{"compound": "Rb₂AgInBrCl₅", "space_group": "I4mm", "method": "PET-MAD-S 1.6 (machine-learned potential)", "remark": "doubtful: the cell and its end members may not have kept one structure", "ΔH_mix relative to Rb₂AgInBr₆ (Fm3̄m) and Rb₂AgInCl₆ (Fm3̄m) [meV atom⁻¹]": 3.083}